{"formula": "Ba2 C1 I2 N1 P1", "sg": "No. 8", "xc": "PET-OMat-S (machine-learned potential)", "bulk modulus [GPa]": 21}